Simulation summary

- orthorhombic perovskite KNbO3, under 7.5 GPa pressure: AM05 average electron effective mass 0.42 m_e
- cubic perovskite BaTiO3, under 12 GPa pressure: DFT-LDA average electron effective mass 0.52 m_e; vs experiment: BaTiO3 (P4mm): electron mass 6.5 m_e (n-type)
- Li7TaO6 (space group R3), +1% (10-10) biaxial strain, out-of-plane dimension fixed: GLLB-SC (remark: doubtful) average electron effective mass 3.79 m_e
- Sn8TeS7 (space group Cm): SOGGA average electron effective mass 0.28 m_e
- Rb3SbO4 (space group Imm2), using the Cs3SbO4 cell parameters: HLE16 average electron effective mass 0.78 m_e
- Li2Al2GeO6 (space group C2/m): DFT (r2SCAN) average electron effective mass 0.55 m_e
- K2LiBi (space group Cmcm): DFT (PBEsol) average electron effective mass 0.10 m_e
- LuScH2Br4 (space group P-6): r²SCAN+D3(BJ) average electron effective mass 1.98 m_e
- ZnAl2Se4 (space group R-3m), ε_biax = +1% in the (0001) plane: r²SCAN+D3(BJ) (remark: doubtful) average electron effective mass 0.38 m_e
- CdCN2 (space group P63/mmc): DFT (r2SCAN) (remark: doubtful) average electron effective mass 0.61 m_e
- C2MgN2Se2 (space group P21/c): r²SCAN+D3(BJ) average electron effective mass 1.25 m_e
- BaAu2SiS3Se (space group P1): SG4 average electron effective mass 0.30 m_e
- Ba2SiO4 (space group P21/m): r²SCAN-L average electron effective mass 0.48 m_e
- Ba2In2O5 (space group Ima2), +1% axial strain in the [010] direction: r²SCAN+D3(BJ) average electron effective mass 0.27 m_e
- CsCoS2 (space group R3m), on the lattice of CsIrS2: DFT (r2SCAN) average electron effective mass 0.67 m_e
- Sc2AlGaN4 (space group Pm): SCAN+rVV10 average electron effective mass 0.33 m_e
- C14H24Si2 (space group C2/m): r²SCAN+D3(BJ) (remark: doubtful) average electron effective mass 2.68 m_e
- C4H8N2O2Se (space group P-1), under 1.5 GPa pressure: r²SCAN+D3(BJ) (remark: doubtful) average electron effective mass 3.49 m_e
- BaBi2Sc2S7 (space group R32): DFT (r2SCAN) average electron effective mass 2.40 m_e
- CaAl2S4 (space group I422), [100] axis strained by +1.6%, remaining dimensions unchanged: DFT (r2SCAN) (remark: doubtful) average electron effective mass 0.71 m_e
- wurtzite CdTe (space group P63mc): DFT-LDA average electron effective mass 0.06 m_e; vs experiment: CdTe (F-43m): electron mass 0.11 m_e (298 K)
- O (space group C2/m), under 3 GPa pressure: TASK (remark: doubtful) average electron effective mass 1.54 m_e
- Nb2Re2S7Te (space group Pm): r²SCAN+rVV10 average electron effective mass 1.28 m_e
- ZnWO4 (space group P2/c), under 20 GPa pressure: DFT (PBEsol) average electron effective mass 1.35 m_e